DFT results

PET-OMat-S (machine-learned potential) gives ordered Si0.5Ge2.5N4 (space group Pm) (+1.5% isotropic strain within the (001) plane) an energy relative to the unstrained structure of 5.726 meV atom⁻¹ and a mean in-plane normal stress in the tension-positive convention of 4.938 GPa.